First-principles data

compound; symmetry; method; remark; phonon-limited resistivity at 373 K (along a) [μΩ cm]; phonon-limited resistivity at 373 K (along c) [μΩ cm]; phonon-limited resistivity at 373 K (averaged over directions) [μΩ cm]
hexagonal Ni₃Sn; -; RPBE + Boltzmann transport; the same calculation in r2SCAN missed its lab check; 25.1; 9.61; 16.3
Ni₂B; I4/mcm; RPBE + Boltzmann transport; the same calculation in r2SCAN missed its lab check; 14.5; 9.65; 12.4
CaZn₅; P6/mmm; r2SCAN + Boltzmann transport; this method missed its lab check; 18.1; 11.8; 15.4
L10 PtZn; P4/mmm; RPBE + Boltzmann transport; the same calculation in r2SCAN missed its lab check; 5.35; 3.42; 4.50